First-principles data

Q: What does linear response in r2SCAN give for ZrW7 [P4/mmm]?
A: The electron-phonon coupling λ is 0.22.

Task: estimate the r2SCAN result for the (151) surface of YCu4Si2 [Cmmm].
Answer: work function 4.17 eV

Task: estimate the HSE06 result for Sr2YSbO6 [Fm-3m].
Answer: calculated least direct gap 5.50 eV

Task: estimate the r2SCAN result for Ba5GeBr4 [I4/m].
Answer: calculated band gap 0.00 eV

Q: What does r2SCAN+rVV10 give for Sc4Sb3Te [Cmmm]?
A: The magnetic moment is 0.00 μB/atom.

Q: What does r2SCAN give for VCr8 [I4/mmm]?
A: The bulk modulus is 118 GPa.

Task: estimate the HSE06 result for AgHg2BSe4 [I-4].
Answer: formation energy -0.22 eV/atom

Task: estimate the rev-vdW-DF2 result for HoO(NO3) [Aem2].
Answer: formation energy -1.81 eV/atom

Task: estimate the r2SCAN+DMFT at 600 K with a fixed double counting, paramagnetic, from the conductivity under 0.5 eV result for Mn5Ge3 [P6_3/mcm].
Answer: plasma energy of the conductivity under 0.5 eV by DMFT 3.37 eV

Task: estimate the Boltzmann equation in r2SCAN+rVV10 result for MgCdZn2Te4 [I-42m].
Answer: share of the lattice thermal conductivity that is tunnelling between modes at 300 K by the Boltzmann equation in r2SCAN 1.37 %, ratio of the best direction's lattice thermal conductivity to the worst's at 300 K by the Boltzmann equation in r2SCAN 1.13, lattice thermal conductivity in its worst direction at 300 K by the Boltzmann equation in r2SCAN 5.77 W/(m K), mean width of the phonons, as a share of their frequency, at 300 K by the Boltzmann equation in r2SCAN 1.16 % and mean lattice thermal conductivity in r2SCAN with dispersion forces at 300 K 6.28 W/(m K)

Task: estimate the r2SCAN result for ZrRuSi [P-62m].
Answer: shear modulus 108 GPa and Young's modulus 275 GPa

Task: estimate the r2SCAN+U result for Cu2V2O7 [P-1].
Answer: shear modulus 40 GPa and Young's modulus 103 GPa

Q: What does r2SCAN give for BaTe2 [I4/mcm]?
A: The bulk modulus is 31 GPa.

Q: What does rev-vdW-DF2 give for SrO3 [P-421m]?
A: The volume is 12.5 Å³/atom.

Q: What does r2SCAN give for LiSr2Fe2N3 [C2/c]?
A: The density is 4.56 g/cm³, the energy above competing phases is -63 meV/atom and the cohesive energy is 4.31 eV/atom.

Task: estimate the r2SCAN+rVV10 result for LiCrBr4 [P2/c] (temperature: 300) (remark: without scattering by spins).
Answer: lattice thermal conductivity in its best direction at 300 K by the Boltzmann equation in r2SCAN 3.63 W/(m K), mean lattice thermal conductivity with one isotope of each element at 300 K by the Boltzmann equation in r2SCAN 2.16 W/(m K), lattice thermal conductivity along a at 300 K by the Boltzmann equation in r2SCAN 0.71 W/(m K), lattice thermal conductivity along b at 300 K by the Boltzmann equation in r2SCAN 2.11 W/(m K) and lattice thermal conductivity along c at 300 K by the Boltzmann equation in r2SCAN 3.63 W/(m K)